SrScIn [P4/nmm], (100) surface, 12.3 Å film by rMS-RPBEl => ionisation energy 3.1 eV
Nb3Cu2 [I4/mmm], (110) surface, 9.2 Å film by DFT-r2SCAN => surface energy γ 2.0 J/m²
Fe-Ni-Pt-Cu compound Fe4NiPt5Cu2 [I4/mmm] by DFT-PBEsol => V/N 13 Å³/atom
SiGe2N4(010) [P2_1/m], 6.0 Å film by DFT-PBEsol => surface energy γ 2.3 J/m²
MnIr2Co [P4/mmm] by r²SCAN+rVV10 (remark: doubtful: the run may have ended in a false, metastable or unconverged electronic or spin state) => average DOS within approximately ±0.4 eV of the Fermi level 0.981 states/eV per atom, degree of spin polarisation around EF 13.21 %, maximum spin magnetic moment on a single atom 3.314 Bohr magnetons
B2 VRu [Pm-3m], Fe_V, 1 in 16 by r²SCAN+rVV10 => maximum spin magnetic moment on a single atom 3.203 Bohr magnetons
LaRhGa [P63/mmc], (11-20) surface, 8.7 Å film by DFT-r2SCAN (remark: doubtful: the cells may differ in a second way, such as a distortion that only some of them made, so their differences needn't come from the stated change) => surface energy γ 1.2 J/m²
Rh5NiIn6 [P2/m], neutral Rh vacancy (site 2 of 3), 24-atom cell, from the pure elements by WC (remark: doubtful: it includes the strain energy of another functional's geometry) => E_f 0.8 eV
SrLa2S2F4 [I4/mmm], As_S, 1 in 8 by r²SCAN+D3(BJ) => theoretical E_LUMO − E_HOMO 0.578 eV
NaCNS(110) [Pnma], 9.6 Å film by DFT-r2SCAN => theoretical band gap Eg 3.8 eV
scandium lead zirconium oxide Sc2PbZrO6 [Pmn2_1], V_Zr (q = 0), 40-atom cell by DFT-PBEsol => theoretical E_LUMO − E_HOMO 0.883 eV
ordered Mg0.5Hg0.5Te0.75Se0.25 [Pm] by PET-OMAD-S (machine-learned potential) => bulk modulus B0 38 GPa
strontium platinum oxide SrPtO3 [Cmcm], V_O (q = 0) (4-fold site), 30-atom cell, from the pure elements by PBEsol+D3(BJ)-ATM (remark: doubtful) => E_f 2.8 eV
cesium sodium iron hydride Cs2NaFeH6 [P-3m1], (11-20)-oriented surface, 9.2 Å film by DFT-HSE06 => theoretical band gap Eg 2.0 eV
Zr3Mo3N4 [R32], W substituting for Zr, 1 in 12 by DFT-r2SCAN => substitutional energy 2.5 eV
Pd-Cu compound Pd8Cu [I4/mmm], (110)-oriented surface, 5.8 Å film by DFT (LDA) => work function Φ 5.4 eV
hexagonal ZrO [P-62m], (10-10) surface, 12.1 Å film by HISS => work function Φ 3.7 eV
ordered Ga0.75Al0.25P0.5Sb0.5 [Pm] by DFT-HSE06 => effective mass of electrons 0.14 mₑ
ordered Al0.75In0.25Br3 [C2] by HSE06+D3 => V/N 29 Å³/atom
vanadium niobium oxide VNbO4 [Pmma] by DFT-r2SCAN => average DOS within approximately ±0.4 eV of the Fermi level 0.340 states/eV per atom, degree of spin polarisation around EF 64.17 %, maximum spin magnetic moment on a single atom 1.248 Bohr magnetons
V-Rh-Ga compound VRh6Ga [P4/mmm] by optB88-vdW => average DOS within approximately ±0.4 eV of the Fermi level 0.888 states/eV per atom
Ag2SiTe3(010) [Cmc2_1], 11.4 Å film by HSE12s => theoretical smallest direct gap 1.561 eV
ordered Zr0.75Ti0.25S2 [R-3m] by rVV10 => V/N 23 Å³/atom
zirconium cobalt silicide Zr2Co3Si4 [Cmce], (110)-oriented surface, 9.6 Å film by DFT-HSE06 => theoretical band gap Eg 0.0 eV
UIr2Si2 [P4/nmm], (100) surface, 8.1 Å film by rVV10 (remark: not the ground state) => theoretical band gap Eg 0.0 eV; vs measured: bulk UIr2Si2 (CaBe2Ge2 type, P4/nmm): band gap 0 eV (a metal, no gap)
Y-Ir-Bi compound YIrBi [P-62m], (10-10)-oriented surface, 19.7 Å film by vdW-DF-cx => theoretical band gap Eg 0.0 eV
yttrium ruthenium silicide YRuSi [P4/nmm], (100)-oriented surface, 18.7 Å film by r²SCAN+SOC (remark: doubtful: it includes the strain energy of another functional's geometry) => surface energy γ 1.8 J/m²
barium vanadium oxide Ba5V5O14 [P-3m1] by BEEF-vdW => average DOS within approximately ±0.4 eV of the Fermi level 0.428 states/eV per atom, degree of spin polarisation around EF 41.25 %, maximum spin magnetic moment on a single atom 1.859 Bohr magnetons
ordered InTe0.5Se0.375S0.125 [P3m1], Se_Te (q = 0) (site 4 of 4), 48-atom cell by HSE06+D3(BJ) => theoretical widest gap in the density of states around EF 0.440 eV, theoretical E_LUMO − E_HOMO 0.440 eV
hafnium zirconium nitride HfZr2N [Immm] by DFT-PBEsol => average DOS within approximately ±0.2 eV of the Fermi level 0.577 states/eV per atom, mean Fermi speed 3.698 10⁵ m/s, Voigt–Reuss–Hill shear modulus 54.46 GPa, VRH Young's modulus 145.3 GPa, Poisson's ratio νH in the Hill approximation 0.334, polycrystalline longitudinal sound velocity 4.974 km/s
CoPt4Cu5 [P-1] by MACE-MPA-0 (machine-learned potential) => ΔHf -0.1 eV/atom
scandium hafnium germanide Sc2HfGe2 [P4/mbm] by MVS => average DOS within approximately ±0.2 eV of the Fermi level 0.667 states/eV per atom